[r2SCAN] Ti3Pt2In3 (P-62m): real part of the dielectric function at 633 nm = -0.88, Im(ε) at 633 nm = 24
[r2SCAN] Ca2Au3Al4Ge2 (Cmmm): real part of the dielectric function at 633 nm = -3.0, Im(ε) at 633 nm = 11
[r²SCAN+rVV10] YAuBi2 (I4/mmm): real part of the dielectric function at 633 nm = -5.1, Im(ε) at 633 nm = 32
[r2SCAN] CaNi4Sn12 (Im-3): real part of the dielectric function at 633 nm = -9.7, Im(ε) at 633 nm = 31